At the harmonic transition-state theory on r2SCAN+rVV10//rev-vdW-DF2 level, the reaction Rh(acac)(cod)* + O* → Rh(acac)* + cyclo[CH(O)CH2CH2CHCHCH2CH2CH]* on Rh(100) (acac: acetylacetonate, cod: 1,5-cyclooctadiene) (remark: the same calculation in rev-vdW-DF2 missed its lab check on barriers; close to its periodic image, so may depend on the cell's size; only an estimate, as no saddle converged) shows a log10 of the forward rate constant in s⁻¹ (200 °C, per site at unit coverages) of -11.9, a log10 of the forward rate constant in s⁻¹ (300 °C, per site at unit coverages) of -7.6, a log10 of the forward rate constant in s⁻¹ (400 °C, per site at unit coverages) of -4.5 and a log10 of the backward rate constant in s⁻¹ (300 °C, per site at unit coverages) of -4.9.